Simulation summary

r2SCAN meta-GGA predicts that a (10-10)-oriented surface of CoAu3Cu2Sn6 (P-3m1, trigonal) (slab thickness = 7.2 Å) (remark: doubtful: it includes the strain energy of another functional's geometry) has a surface energy of 0.81 J/m².
r2SCAN meta-GGA predicts that a (100)-oriented surface of ordered Ge0.5Si0.5O2 (Pmn2_1, orthorhombic) (slab thickness = 8.3 Å) (remark: doubtful: it includes the strain energy of another functional's geometry) has a surface energy of 2.38 J/m².
DFT-LDA predicts that a (001)-oriented surface of TiMoSi4 (P2/c, monoclinic) (slab thickness = 11.8 Å) (remark: doubtful: it includes the strain energy of another functional's geometry) has a surface energy of 2.21 J/m².
PBE+D3(BJ) predicts that a (10-10)-oriented surface of Mg2ZnO3 (P-3m1, trigonal) (slab thickness = 7.8 Å) (remark: doubtful: it includes the strain energy of another functional's geometry) has a surface energy of 3.04 J/m².
GGA-PBEsol gives a (110)-oriented surface of IrCu (P4/mmm, tetragonal) (slab thickness = 11.3 Å) a surface energy of 2.49 J/m².
GGA-PBEsol predicts that a (11-20)-oriented surface of ordered CdSe0.5Te0.5 (R3m, rhombohedral) (slab thickness = 6.7 Å) has a surface energy of 0.30 J/m².
GGA-PBE gives a (010)-oriented surface of AuAg (Pmmn, orthorhombic) (slab thickness = 6.1 Å) (remark: doubtful: it includes the strain energy of another functional's geometry) a surface energy of 0.80 J/m².
r2SCAN meta-GGA predicts that a (010)-oriented surface of Cd2HgSeTe2 (Imm2, orthorhombic) (slab thickness = 9.2 Å) (remark: doubtful: it includes the strain energy of another functional's geometry) has a surface energy of 0.22 J/m².
r2SCAN meta-GGA gives a (11-20)-oriented surface of PdAu (R-3m, rhombohedral) (slab thickness = 5.6 Å) (remark: doubtful: it includes the strain energy of another functional's geometry) a surface energy of 1.47 J/m².
SevenNet-0 (machine-learned potential) gives the (11-20) surface of Al2CS (R3m) (10.4 Å film) a surface energy of 0.88 J/m².
GGA-PBE predicts that the (001) surface of FeCo3 (P2/m) (8.1 Å film) (remark: doubtful: it includes the strain energy of another functional's geometry) has a surface energy of 2.18 J/m².
r2SCAN meta-GGA predicts that the (10-10) surface of Zr3C2N (P-31m) (4.9 Å film) (remark: doubtful: it includes the strain energy of another functional's geometry) has a surface energy of 2.88 J/m².
Experimentally, ZrO2 (monoclinic, P21/c) has a mean surface energy of 2.9 J/m² (surface enthalpy, hydrated surface, averaged over facets, calorimetry on nanoparticles). MACE-MPA-0 (machine-learned potential) gives a (010)-oriented surface of monoclinic zirconium dioxide (P2_1/c, monoclinic) (slab thickness = 7.9 Å) a surface energy of 2.15 J/m².
r2SCAN meta-GGA gives a (010)-oriented surface of Sn3SiGe2C6 (Cm, monoclinic) (slab thickness = 15.3 Å) (remark: doubtful: it includes the strain energy of another functional's geometry) a surface energy of 1.98 J/m².
MS2 predicts that a (11-20)-oriented surface of ordered PbS0.8Se0.2 (R-3m, rhombohedral) (slab thickness = 4.2 Å) (remark: doubtful: it includes the strain energy of another functional's geometry) has a surface energy of 0.26 J/m².
RPBE predicts that a (010)-oriented surface of TaNbWC3 (Imm2, orthorhombic) (slab thickness = 8.9 Å) (remark: doubtful: it includes the strain energy of another functional's geometry) has a surface energy of 1.13 J/m².
In experiments on Fe (γ, Fm-3m), the mean surface energy is 2.1 J/m² (polycrystal). EAM (force field) gives a (110)-oriented surface of γ-iron (slab thickness = 7.4 Å) a surface energy of 2.38 J/m².
PET-OMat-S (machine-learned potential) gives a (110)-oriented surface of AgPb (Pm-3m, cubic) (slab thickness = 10.3 Å) a surface energy of 0.30 J/m².
GGA-PBEsol gives a (11-20)-oriented surface of O3-potassium chromium disulfide (slab thickness = 7.2 Å) a surface energy of 0.64 J/m².
In experiments on Ti (P63/mmc), the mean surface energy is 1.7 J/m². GGA-PBE predicts that a (0001)-oriented surface of Ti (titanium) (P6/mmm, hexagonal) (slab thickness = 4.7 Å) has a surface energy of 2.51 J/m².
GGA-PBEsol predicts that a (101)-oriented surface of rutile germania (slab thickness = 9.7 Å) has a surface energy of 1.71 J/m².
MACE-MPA-0 (machine-learned potential) predicts that a (110)-oriented surface of beta-cobalt aluminide (slab thickness = 10.1 Å) has a surface energy of 2.10 J/m².
GGA-PBE gives a (110)-oriented surface of CoAu (P4/mmm, tetragonal) (slab thickness = 5.9 Å) a surface energy of 1.37 J/m².
MACE-MPA-0 (machine-learned potential) gives the (110) surface of rock-salt SnAs (Fm-3m) (10.1 Å film) a surface energy of 0.45 J/m².
GGA-PBE gives a (100)-oriented surface of Al2Cu (C2/m, monoclinic) (slab thickness = 20.1 Å) a surface energy of 0.84 J/m².
In experiments on Pd (fcc, Fm-3m), the mean surface energy is 2.1 J/m². DFT-LDA predicts that a (111)-oriented surface of face-centered cubic palladium (slab thickness = 13.4 Å) (remark: doubtful: it includes the strain energy of another functional's geometry) has a surface energy of 1.96 J/m².
PET-OMat-S (machine-learned potential) gives a (10-10)-oriented surface of 2H-LiNbS2 (slab thickness = 8.7 Å) a surface energy of 1.28 J/m².
GGA-PBEsol gives a (110)-oriented surface of B2 AlRu (slab thickness = 4.2 Å) (remark: doubtful: it includes the strain energy of another functional's geometry) a surface energy of 2.68 J/m².
GGA-PBEsol gives a (001)-oriented surface of m-hafnia (slab thickness = 5.2 Å) (remark: doubtful: the cells may differ in a second way, such as a distortion that only some of them made, so their differences needn't come from the stated change) a surface energy of 1.46 J/m².
PET-OMat-S (machine-learned potential) predicts that a (110)-oriented surface of RuRhAl2 (P4/mmm, tetragonal) (slab thickness = 4.2 Å) has a surface energy of 2.13 J/m².
GGA-PBE predicts that the (010) surface of CuGaAsCl (Cc) (7.9 Å film) has a surface energy of 0.17 J/m².
r2SCAN meta-GGA predicts that the (010) surface of HfTiSi2 (Pmc21) (5.1 Å film) (remark: doubtful: it includes the strain energy of another functional's geometry) has a surface energy of 2.47 J/m².